{"compound": "4H-carborundum", "system": "C_{i}-C_{i} pair, most stable geometry for each charge state", "method": "DFT (r2SCAN)", "remark": "one charge would lose its carrier to a band; not checked against measurements", "transition level above valence band (+2/+1) [eV]": 0.00, "pressure coefficient of the transition level's height above the valence band (+2/+1) [meV/GPa]": 5, "pressure coefficient of the transition level's depth below the conduction band (+2/+1) [meV/GPa]": -3}
{"compound": "CuAu-ordered Ga0.5Al0.5As", "space_group": "P-4m2, #115", "system": "K_{Ga}, ordered phase of the alloy", "method": "G0W0 from r2SCAN + r2SCAN relaxation energies", "remark": "not converged with the cell's size; not checked against measurements", "transition level above valence band (-1/-2) [eV]": 1.13}
{"compound": "ordered Mg0.75Cd0.25Te", "space_group": "P-43m, #215", "system": "Ag_{Mg}, ordered phase of the alloy", "method": "hybrid DFT (HSE06)", "remark": "spin-orbit coupling matters here, and is left out; less sure for a partly filled d or f shell; the host's gap may be too narrow", "transition level above valence band (+1/0) [eV]": 0.13, "transition level below conduction band (+1/0) [eV]": 2.62, "transition level above valence band (0/-1) [eV]": 0.55, "transition level below conduction band (0/-1) [eV]": 2.20}
{"compound": "A-type lanthanum sesquioxide", "system": "Va_{La}-Hf_{La} pair, most stable geometry for each charge state", "method": "hybrid DFT (HSE06)", "remark": "not checked against measurements", "transition level above valence band (-2/-3) [eV]": 5.07}
{"compound": "wurtzite GaN", "space_group": "P63mc", "system": "Si on Ga's site next to a vacancy of Ga, in its lowest form at each charge", "method": "DFT (r2SCAN)", "remark": "not checked against measurements", "transition level above valence band (-1/-2) [eV]": 1.45, "pressure coefficient of the transition level's height above the valence band (-1/-2) [meV/GPa]": 4, "pressure coefficient of the transition level's depth below the conduction band (-1/-2) [meV/GPa]": 31}
{"compound": "ordered In0.5Al0.5P", "space_group": "P-4m2, #115", "system": "Sb_{P}", "method": "r2SCAN with HSE06 band edges", "remark": "not converged with the cell's size", "transition level above valence band (+1/0) [eV]": 0.12, "transition level below conduction band (+1/0) [eV]": 2.15}
{"compound": "added In atom in a-Ta3N5", "system": "ground-state site in each structural model, averaged over models", "method": "r2SCAN+rVV10 on r2SCAN geometries", "remark": "not checked against measurements; a learned potential made the glass; charge or spin leaves the guest in some cells; a charge between them is left out, as it didn't stay on the guest", "transition level above valence band (+3/+1) [eV]": 1.32}
{"compound": "β-Si3N4", "space_group": "P63/m", "system": "Ti on Si's site next to a vacancy of N, on the N site with 3 Si neighbours at a mean 1.73 Å, net spin 1 μB at charge 0 and 0 μB at charge -1", "method": "DD-r2SCAN", "transition level above valence band (0/-1) [eV]": 3.43, "transition level below conduction band (0/-1) [eV]": 3.52}
{"compound": "monoclinic diarsenic triselenide", "system": "Ag_{As}, Wyckoff position 4e, coordinated by 3 Se at 2.42 Å on average", "method": "r2SCAN+rVV10 with HSE06 band edges", "remark": "less sure for a partly filled d or f shell; a charge may not be stable", "transition level above valence band (0/-1) [eV]": 1.02, "transition level below conduction band (0/-1) [eV]": 0.97, "transition level above valence band (-1/-2) [eV]": 1.21, "transition level below conduction band (-1/-2) [eV]": 0.79}
{"compound": "alpha-quartz silicon(IV) oxide", "space_group": "P3221, #154", "system": "Hf_{Si}-F_{O} pair, total spin moment of 1 μB in the 0 charge state and 0 μB in the -1 charge state, with a metastable structure in the -1 charge state", "method": "DD-r2SCAN", "remark": "it has rearranged away from the named sites; one charge is never the lowest (negative U)", "transition level above valence band (0/-1) [eV]": 6.41, "transition level below conduction band (0/-1) [eV]": 4.17}
{"compound": "luzonite Ga0.75Al0.25As", "space_group": "P-43m, #215", "system": "Re_{Ga}, ordered phase of the alloy", "method": "DD-RSH-CAM", "remark": "spin-orbit coupling matters here, and is left out; less sure for a partly filled d or f shell; a charge may not be stable", "transition level above valence band (+2/+1) [eV]": 0.02, "transition level below conduction band (+2/+1) [eV]": 1.88}
{"compound": "m-zirconium(IV) oxide", "system": "Ta_{Zr}-Cl_{O} pair, most stable geometry for each charge state", "method": "hybrid DFT (HSE06)", "remark": "not checked against measurements", "transition level above valence band (+1/0) [eV]": 4.57, "pressure coefficient of the transition level's height above the valence band (+1/0) [meV/GPa]": 7, "pressure coefficient of the transition level's depth below the conduction band (+1/0) [meV/GPa]": -11}